Calculated properties

formula & symmetry & case & measured & functional & remark & result \\
\hline
(111)-oriented Pd2Ni6N surface & Fm-3m & 12.7 Å thick & - & PBEsol & - & workfunction 5.3 eV \\
Mn4InCo7Si4 & Fd-3m & widely separated impurity pair & - & LDA & - & DOS within ~0.4 eV of E_F 0.656 states/eV per atom; spin polarization near E_F -22.22 %; net spin magnetic moment per cell 40 μB; largest atomic spin magnetic moment 3.035 μB \\
NbPt2 & Immm & Bi-for-Nb substitution (Bi_Nb), 1 out of 9 & - & PET-MAD-S 1.6 (machine-learned potential) & - & substitution energy E_sub 2.6 eV \\
(110)-oriented TiMnRuSn surface & F-43m & 8.7 Å thick & - & PBEsol & - & surface energy per unit area 1.8 J/m2 \\
WRu3CoSi5 & P4mm & - & - & SG4 & - & DOS within ~0.4 eV of E_F 0.472 states/eV per atom \\
Zr2TaMoC4 & P1 & Nb-for-Ta substitution (Nb_Ta), 1 out of 4 & - & PBEsol & doubtful: the cells may differ in a second way, such as a distortion that only some of them made, so their differences needn't come from the stated change & substitution energy E_sub 0.2 eV \\
Y3Pd12In & P4/mmm & neutral antisite Pd on the Y sublattice (Pd_Y) (site 1 of 2), periodic cell with 32 atoms & - & PBEsol & - & DOS within ~0.4 eV of E_F 0.733 states/eV per atom \\
(101)-oriented Sc2Sb surface & P4/nmm & 7.3 Å thick & - & HSE06 & doubtful: it includes the strain energy of another functional's geometry & surface energy per unit area 1.5 J/m2 \\
NaBa3Ta2O9 & P-3m1 & neutral O vacancy (V_O) (next to 1 Ta), 45-atom host supercell, chemical potentials taken from the elemental phases & - & SevenNet-l3i5 (machine-learned potential) & - & ΔE_f -1.0 eV \\
Ba2IrO4 & I4/mmm & (100) surface, 6.0 Å film & - & HSE03 & doubtful: it includes the strain energy of another functional's geometry & surface energy per unit area 1.1 J/m2 \\
CaRh2P2 & I4/mmm & As-for-P substitution (As_P), 10% As-doped & - & LAK & - & DOS within ~0.4 eV of E_F 0.511 states/eV per atom \\
ScZrN2 & P4/mmm & - & - & HLE17 & - & DOS within ~0.2 eV of E_F 0.249 states/eV per atom; avg. Fermi velocity v_F 7.954 10⁵ m/s \\
SrLa3Rh8 & R3m & neutral Rh vacancy (V_Rh) (site 1 of 4), 36-atom host supercell, chemical potentials taken from the elemental phases & - & SevenNet-0 (machine-learned potential) & - & ΔE_f 1.6 eV \\
Mn2Rh4AlSi & P4/mmm & - & - & PBEsol & - & cell volume per atom 13 A^3/atom \\
(11-20)-oriented hexagonal perovskite RbCoCl3 surface & - & 6.9 Å thick & - & PBEsol & - & theoretical band gap 0.0 eV \\
Hf6CuAs2 & P31m & neutral antisite Hf on the As sublattice (Hf_As), periodic cell with 27 atoms & - & PBEsol & - & DOS within ~0.4 eV of E_F 0.765 states/eV per atom \\
Rb2PdPtO4 & Pm & neutral Pt vacancy (V_Pt), 32-atom host supercell, chemical potentials taken from the elemental phases & - & HSE06 & doubtful: it includes the strain energy of another functional's geometry & ΔE_f 3.8 eV \\
CrAs2 & C2/m & - & - & r²SCAN & - & cell length a 8.842 angstrom; lattice parameter b 3.200 angstrom; c lattice constant 7.399 angstrom; density 7.398 g/cm^3; average nearest-neighbor distance ⟨d_NN⟩ 2.462 angstrom; lattice angle β of the conventional cell 120.1 degrees \\
NbMo2ReS8 & Pmm2 & - & - & HSE06+D3(BJ) & - & DOS within ~0.4 eV of E_F 0.225 states/eV per atom \\
(100)-oriented MnAl3 surface & P4_2/mnm & 15.5 Å thick & bulk MnAl3 (phase not stated): band gap 0 eV (metallic, no gap) & HSE06 & - & theoretical band gap 0.0 eV \\
ZrSe2 & P6_3mc & - & - & LDA (VWN) & - & effective mass of electrons 0.53 mₑ \\
Y3Se2 & R-3c & - & - & PBEsol & - & C33 106.9 GPa; C44 20.55 GPa; VRH Poisson's ratio 0.371; aggregate compressional wave velocity V_P 4.276 km/s; speed of sound (shear waves, polycrystal) 1.935 km/s; Debye temperature (elastic) 218.4 K \\
spinel NiRh2S4 & - & - & - & PBEsol & - & reflectivity at 589 nm 48.15 %; refractive index at 589 nm 3.913; optical extinction coefficient at a wavelength of 589 nm 2.459; refractive index at 193 nm 1.821; optical extinction coefficient at a wavelength of 193 nm 1.798 \\
Ba2Ag4SnGe3 & Amm2 & - & - & PET-MAD-S 1.6 (machine-learned potential) & - & speed of sound (shear waves, polycrystal) 2.004 km/s; Debye temperature (elastic) 231.0 K \\